Simulation summary

| Formula | Theory | Result |
|---|---|---|
| Sn impurity occupying Si site 7 in the amorphous Ti0.62Si0.38 contact film on Si (sample 4, neighbouring atoms: 7 Ti and 2 Si) | r2SCAN (VASP, relaxed, spin orbit: False) | segregation energy relative to the bulk 0.844 eV; n-SBH change -0.072 eV; extra volume due to the impurity atom 8.69 Å3 |
| indium dopant replacing silicon at site 4 of atomic plane 3 (coordinated by 4 Si) at the interface between silicon and amorphous Ti0.50Si0.50, sample 3 | PET-MAD (a learned potential, unrelaxed) | segregation energy relative to the bulk -0.57 eV |
| S-on-Ge defect in atomic layer 3 (site 6, next to 1 Ge and 3 Si atoms) of the Si0.5Ge0.5/amorphous Ti0.50(Si,Ge)0.50 junction, wide sample 7 | r2SCAN (VASP, relaxed, force limit: 0.01) | segregation energy relative to the bulk -1.17 eV; n-SBH change -0.202 eV; extra volume due to the impurity atom -0.586 Å3 |
| In for Ge in plane 1 (site 7, with 3 Ti, 2 Ge and 1 Si as neighbours) at a contact of amorphous Ti0.50(Si,Ge)0.50 on Si0.5Ge0.5, wide sample 3 | r2SCAN (VASP, unrelaxed) | segregation energy relative to the bulk -1.39 eV; n-SBH change 0.055 eV |
| B for Si in plane 3 (site 1, with 4 Si as neighbours) at a contact of amorphous Ti0.33Si0.67 on Si, sample 4 | r2SCAN (our DFT code, unrelaxed) | segregation energy relative to the bulk -0.3 eV; n-SBH change 0.718 eV |
| Ga for Ge in plane 1 (site 4, with 3 Ti, 2 Ge and 1 Si as neighbours) at a contact of amorphous Ti0.50(Si,Ge)0.50 on Si0.5Ge0.5, sample 9 | r2SCAN (VASP, relaxed, force limit: 0.01) | segregation energy relative to the bulk -0.534 eV; n-SBH change 0.135 eV; extra volume due to the impurity atom -2.58 Å3 |
| antimony dopant replacing silicon at site 4 of atomic plane 5 (coordinated by 4 Si) at the interface between silicon and amorphous Ti0.50Si0.50, sample 14 | r2SCAN (VASP, relaxed) | segregation energy relative to the bulk -0.439 eV; n-SBH change -0.657 eV; extra volume due to the impurity atom 7.57 Å3 |
| Al for Ge in plane 3 (site 4, with 2 Ge and 2 Si as neighbours) at a contact of amorphous Ti0.50(Si,Ge)0.50 on Si0.5Ge0.5, sample 3 | PET-MAD (a learned potential, unrelaxed) | segregation energy relative to the bulk -0.0359 eV |
| B for Ge in plane 1 (site 3, with 3 Ti, 1 Ge and 1 Si as neighbours) at a contact of amorphous Ti0.50(Si,Ge)0.50 on Si0.5Ge0.5, sample 13 | PET-MAD (a learned potential, unrelaxed) | segregation energy relative to the bulk 0.581 eV |
| P for Ge in the film (site 3, with 4 Ti, 2 Ge and 1 Si as neighbours) at a contact of amorphous Ti0.50(Si,Ge)0.50 on Si0.5Ge0.5, sample 4 | r2SCAN (VASP, relaxed) | segregation energy relative to the bulk -1.23 eV; n-SBH change -0.0661 eV; extra volume due to the impurity atom -1.36 Å3 |
| Se_Si impurity at film site 14 in wide sample 5 of the Si/a-Ti0.50Si0.50 interface (local coordination 5 Ti + 3 Si) | r2SCAN (VASP, relaxed) | segregation energy relative to the bulk -1.46 eV; n-SBH change -0.0272 eV; extra volume due to the impurity atom 4.84 Å3 |
| Sb substituting for Ge in plane 4 (site 3, 1 Ge and 3 Si neighbors) at the a-Ti0.50(Si,Ge)0.50/Si0.5Ge0.5 interface, sample 2 | r2SCAN (VASP, relaxed, force limit: 0.015, spin orbit: False) | segregation energy relative to the bulk -0.314 eV; n-SBH change -0.469 eV; extra volume due to the impurity atom 9.30 Å3 |
| S for Si in the film (site 1, with 4 Ti and 3 Si as neighbours) at a contact of amorphous Ti0.50Si0.50 on Si, wide sample 1 | r2SCAN (VASP, unrelaxed) | segregation energy relative to the bulk -1.42 eV; n-SBH change 0.0118 eV |
| Ga impurity occupying Si site 5 in the amorphous Ti0.50Si0.50 contact film on Si (sample 6, neighbouring atoms: 6 Ti and 2 Si) | HSE06 with spin–orbit coupling | segregation energy relative to the bulk -0.633 eV; n-SBH change 0.013 eV |
| As substituting for Ge in plane 3 (site 3, 2 Ge and 2 Si neighbors) at the a-Ti0.50(Si,Ge)0.50/Si0.5Ge0.5 interface, sample 1 | r2SCAN (VASP, relaxed) | segregation energy relative to the bulk -0.566 eV; n-SBH change -0.292 eV; extra volume due to the impurity atom 1.58 Å3 |
| As impurity occupying Si site 5 in the amorphous Ti0.50Si0.50 contact film on Si (sample 4, neighbouring atoms: 7 Ti and 1 Si) | PET-MAD (a learned potential, unrelaxed) | segregation energy relative to the bulk -0.478 eV |